- AlAs, phosphorus replacing aluminum, charge +2, defect conc. 1E20 cm-3, w/o free-carrier scattering: PBEsol (partly with r²SCAN force constants) + T-matrix and Boltzmann transport (remark: the same calculation in r2SCAN missed its lab check on dopants that give free carriers; the defect's scattering is probably a little low) loss of lattice thermal conductivity (LTC) at 300 K 34 %, added lattice thermal resistivity Δ(1/κ_L) at 300 K 7.4 m K/kW
- 4H-CSi (space group P63mc, no. 186), aluminum replacing carbon, 4H structure, h site of the C sublattice, defect charge -1, 1 × 10^20 defects per cm³, scattering by free carriers omitted, mean over directions: PBEsol (partly with r²SCAN force constants) + T-matrix and Boltzmann transport (remark: the same calculation in r2SCAN missed its lab check on dopants that give free carriers; the defect's scattering is probably a little low; from a small supercell, whose images affect the defect strongly) loss of lattice thermal conductivity (LTC) at 300 K 57 %, added lattice thermal resistivity Δ(1/κ_L) at 300 K 3.1 m K/kW
- AlN, antimony replacing aluminum, defect charge -2, conc. 1E20 cm-3, w/o free-carrier scattering, directional avg.: PBEsol (partly with r²SCAN force constants) + T-matrix and Boltzmann transport (remark: the same calculation in r2SCAN missed its lab check on dopants that give free carriers; the defect's scattering is probably a little low; from a small supercell, whose images affect the defect strongly) loss of lattice thermal conductivity (LTC) at 300 K 77 %, added lattice thermal resistivity Δ(1/κ_L) at 300 K 11 m K/kW
- cubic BP, chromium replacing boron, defect charge +1, spin moment 2 μ_B, concentration 1·10²⁰ cm⁻³, neglecting scattering by free electrons and holes: HSE06 (partly with r²SCAN force constants) + T-matrix and Boltzmann transport (remark: the same calculation in r2SCAN missed its lab check on dopants that give free carriers; leaves out scattering by the defect's spin or reorientation; from a small supercell, whose images affect the defect strongly) loss of lattice thermal conductivity (LTC) at 300 K 71 %, added lattice thermal resistivity Δ(1/κ_L) at 300 K 4.5 m K/kW